At the classical Monte Carlo in a field (on HSE06's couplings and r²SCAN+U's moments) level, NiPtF6 in R-3 shows a maximum volumetric magnetic entropy change for a field change of 5 T of 101.1 mJ/(cm³ K) and a peak isothermal entropy change in a 5 T field of 15.8 J/(kg K).